Computed values

## LaNb₂Ge₂ (001) (space group I4/mmm)
r2SCAN results
E_vac − E_F: 2.50 eV

## Co₃Ni (space group P6₃/mmc)
r2SCAN results
shear modulus G: 115 GPa
modulus of elasticity: 294 GPa

## ZnHfO3 (space group R3c)
r2SCAN results
cell volume per atom: 11.5 A^3/atom

## Ni2In-type Zr₂Al (0001)
r2SCAN results
γ_surf: 1.94 J/m^2

## cobalt dioxide (CoO₂) (space group Pnnm)
r²SCAN+U results
crystal density: 6.03 g cm⁻³
energy relative to the most stable decomposition products: 128 meV atom⁻¹
DOS at E_F: 0.02 per eV per atom

## Gd8CoAl7O24 (space group P-1)
r2SCAN results
net magnetic moment μ: 0.00 Bohr magnetons per atom

## HfPtSi (space group Pnma)
r2SCAN results
shear modulus G: 110 GPa
modulus of elasticity: 281 GPa

## Zr₆Sb₂N (space group C2/m)
r2SCAN results
net magnetic moment μ: 0.00 Bohr magnetons per atom

## Zr₂IrZn (100) (space group P2₁/m)
r2SCAN results
γ_surf: 1.62 J/m^2

## V₂Cr₃Si₃ (space group Ibam)
r2SCAN results
formation enthalpy: -0.37 eV per atom

## CuZn₂InSe₄ (102) (space group I4̄)
r²SCAN+rVV10 results
γ_surf: 0.57 J/m^2

## lutetium molybdate (Lu₂Mo₃O₁₂) (space group Pbcn), vanadium-on-lutetium substitution
the study of a defect (r²SCAN, against HSE06's band edges) results
defect formation enthalpy at mid-gap E_F under the growth conditions most favourable to the defect: 0.62 eV

## Ca₂Pd₆Sb (211) (space group Fm3̄m)
r2SCAN results
E_vac − E_F: 4.04 eV

## AgMg2GaTe4 (space group I-42m)
r2SCAN results
bulk elastic modulus: 41 GPa

## chalcostibite-type copper antimony diselenide
r²SCAN+D4 results
calculated bandgap: 0.73 eV
expt.: band gap 1.09 eV

## Co2Ir (space group Cm)
r2SCAN results
site magnetic moment (max.): 2.08 μ_B
volume magnetization μ_0M: 1.38 T
abs(P(E_F)): 46 %
energy gain of the FM state over the most stable alternative spin configuration: 70 meV per magnetic atom